DFT results

Compound	Space group	Method	Remark	Result
CaGePt2Si	P4/nmm, tetragonal	HSE06 hybrid DFT	-	calculated band gap Eg 0.0 eV
MoW	Cm, monoclinic	r2SCAN meta-GGA	-	ħω_p 7.45 eV; RMS Fermi velocity 8.52 ×10⁵ m/s; λ × ρ0 8.00 ×10⁻¹⁶ Ω m²; ωp,min 7.32 eV; highest plasma frequency ωp in any direction 7.58 eV; ρλ product along the best axis 7.54 ×10⁻¹⁶ Ω m²
Zr2Ir2Ga	C2/c	r2SCAN meta-GGA	-	electric field gradient Vzz at Zr 4.02 ×10²¹ V/m²; EFG asymmetry (Zr) 0.93; size of the Zr NMR quadrupolar coupling CQ 17.1 MHz; highest-frequency Zr NQR line 4.58 MHz; electric field gradient Vzz at Ga 3.98 ×10²¹ V/m²; EFG asymmetry (Ga) 0.66
La5ON4	Immm	r2SCAN meta-GGA	-	mean Bader atomic volume of lanthanum 20.2 Å³; mean Bader atomic volume of oxygen 14.9 Å³; mean Bader atomic volume of nitrogen 16.8 Å³
In5Ga6Sn	C2/m	r2SCAN meta-GGA	-	volume-normalised absorption cross-section of a small spherical particle in water over 400–700 nm 3.3 μm²/μm³; volume-normalised absorption cross-section of a small spherical particle in water over 700–1350 nm 1.0 μm²/μm³
MgPuF5	C2/c	r2SCAN+U	-	electric field gradient Vzz at Mg -1.27 ×10²¹ V/m²; EFG asymmetry (Mg) 0.68; size of the Mg NMR quadrupolar coupling CQ 6.10 MHz; highest-frequency Mg NQR line 1.70 MHz
AgCs2F6	I4/mmm, tetragonal	r2SCAN meta-GGA	-	mean Bader atomic volume of cesium 34.8 Å³; mean Bader atomic volume of silver 10.7 Å³; mean Bader atomic volume of fluorine 16.3 Å³
As2Rh3	P21/m, monoclinic	r2SCAN meta-GGA	-	L* (CIELAB colour) 78; redness (a*) 1; yellowness (b*) 1; C* value in CIELAB color space 1
C18H13AuFP	P-1, triclinic	r2SCAN+rVV10	-	electron m* at 18° relative to [1−11] 1.8 m_e; electron m* at 23° relative to [11−1] 2.4 m_e; effective mass of electrons (17° from the normal to the a–c plane) 4.4 m_e
GeSiY2	Amm2, orthorhombic	r2SCAN meta-GGA	-	ħω_p 3.83 eV; RMS Fermi velocity 5.31 ×10⁵ m/s; λ × ρ0 18.4 ×10⁻¹⁶ Ω m²; ωp,min 1.99 eV; highest plasma frequency ωp in any direction 5.63 eV; ρλ product along the best axis 8.34 ×10⁻¹⁶ Ω m²
Ca2HfSb4Y	P2/m, monoclinic	r2SCAN+rVV10	metallic, and in good metals electrons carry most of the heat	B/G ratio 2.04; longitudinal wave speed cL 3.94 km s⁻¹; S-wave velocity VS 2.15 km s⁻¹; vm 2.39 km s⁻¹; Debye temperature 232 K; κph,min 0.48 W/mK
GaMo3Te3	P63/m	r2SCAN+rVV10	-	electronic DOS at the Fermi energy 0.075 per eV per atom
VF5 (vanadium pentafluoride)	Pnma, orthorhombic	r2SCAN+rVV10	-	electron band mass 4.90 m_e
Na2NiO4Pt	P2/m, monoclinic	r2SCAN+U	-	Bader partial charge averaged over Na sites 0.87 e; Bader partial charge averaged over Ni sites 1.27 e; Bader partial charge averaged over Pt sites 1.51 e; Bader partial charge averaged over O sites -1.13 e
Mg4Ag5Ga2	C2/m	r2SCAN meta-GGA	-	ħω_p 6.09 eV; RMS Fermi velocity 9.83 ×10⁵ m/s; λ × ρ0 13.9 ×10⁻¹⁶ Ω m²; ωp,min 5.77 eV; highest plasma frequency ωp in any direction 6.28 eV; ρλ product along the best axis 13.2 ×10⁻¹⁶ Ω m²
AuS8Sn3Tl2	R3m, rhombohedral	r2SCAN+rVV10	-	minimum Au–S interatomic distance 2.35 Å; minimum Sn–S interatomic distance 2.52 Å; minimum Tl–S interatomic distance 2.93 Å
Pt2SrZn2	I4/mmm, tetragonal	r2SCAN meta-GGA	-	bare conduction-electron plasma energy Ep 3.84 eV; lowest unscreened intraband plasma energy over electric-field directions 3.74 eV; −ε1/ε2 at 633 nm 0.97; absorptance averaged over the solar spectrum in the opaque limit 33 %; visible light transmittance of a 10 nm film 32 %; energy width ΔE of the hyperbolic window 0.00 eV
MoSi2Ti8	C2/m, monoclinic	r2SCAN meta-GGA	-	L* (CIELAB colour) 78; redness (a*) 1; yellowness (b*) 2; C* value in CIELAB color space 2
Ge2Pt7Zn	I4/mmm, tetragonal	r2SCAN meta-GGA	-	electric field gradient Vzz at Zn -0.18 ×10²¹ V/m²; EFG asymmetry (Zn) 0.00; size of the Zn NMR quadrupolar coupling CQ 0.528 MHz; highest-frequency Zn NQR line 0.158 MHz; electric field gradient Vzz at Ge 0.71 ×10²¹ V/m²; EFG asymmetry (Ge) 0.00
FeC6N2H4Br2	Pmc21	r2SCAN+rVV10 shifted to the HSE06 gap	-	n∞ 1.95; electronic contribution to the dielectric constant 3.79; n(589 nm) 2.17; static electronic birefringence 0.422; birefringence value (Δn) at λ = 589 nm 0.738; optical absorption edge at 1 μm⁻¹ (direct transitions only) 2.39 eV
BaO6RhRu	P312, trigonal	r2SCAN meta-GGA	-	net spin moment 0.0 μB/atom
AgMg2Pd	P4/mmm, tetragonal	r2SCAN meta-GGA	-	bare conduction-electron plasma energy Ep 8.02 eV; lowest plasmon energy 7.63 eV; −ε1/ε2 at 633 nm 3.0; absorptance averaged over the solar spectrum in the opaque limit 17 %; visible light transmittance of a 10 nm film 48 %; energy width ΔE of the hyperbolic window 0.00 eV
Cu15Rh2Y2	R-3m, rhombohedral	r2SCAN meta-GGA	-	Bader partial charge averaged over Y sites 1.77 e; Bader partial charge averaged over Rh sites -0.50 e; Bader partial charge averaged over Cu sites -0.17 e
IrRu2V5	I4/mmm, tetragonal	r2SCAN meta-GGA	-	ħω_p 4.48 eV; RMS Fermi velocity 3.39 ×10⁵ m/s; λ × ρ0 9.24 ×10⁻¹⁶ Ω m²; ωp,min 4.05 eV; highest plasma frequency ωp in any direction 4.68 eV; ρλ product along the best axis 8.34 ×10⁻¹⁶ Ω m²